Compound, Space group, Method, Fermi-level density of states [per eV per atom]
nickel cobalt telluride Ni3CoTe8, C2/m, r2SCAN+rVV10, 0.43
Ti2VAuN, P4/mmm, r2SCAN meta-GGA, 0.49
Ba-Ca-Ga compound Ba3CaGa3, P63/mmc, r2SCAN meta-GGA, 0.61
La6 P1 S2 Se3, C2/m, r2SCAN+rVV10, 0.48
Hf-Fe-In compound Hf5Fe4In, P4/mmm, r2SCAN meta-GGA, 0.47
Sc-Rh-Ga compound Sc3RhGa3, C2/m, r2SCAN meta-GGA, 0.45
Sc-Zr-Al compound ScZrAl2, Cmmm, r2SCAN meta-GGA, 0.62
strontium copper zinc silicide Sr2CuZn4Si3, P-4m2, r2SCAN meta-GGA, 0.28
cobalt aluminum silicide Co3Al2Si, P4/mmm, r2SCAN meta-GGA, 0.34
Y-Pt-Ag compound Y4PtAg3, Pmm2, r2SCAN meta-GGA, 0.68
BaMgAgSn2, I-4m2, r2SCAN meta-GGA, 0.25
CuAg8Ga2, C2/m, r2SCAN meta-GGA, 0.27
Sr-Ni-In compound SrNi2In, Pmma, r2SCAN meta-GGA, 0.74
Sr2Ir3Ga9, C2/c, r2SCAN meta-GGA, 0.34
Ba-Ag-Sn compound Ba3Ag3Sn, C2/m, r2SCAN meta-GGA, 0.50
Fe-Al compound Fe3Al2, Fdd2, r2SCAN meta-GGA, 0.48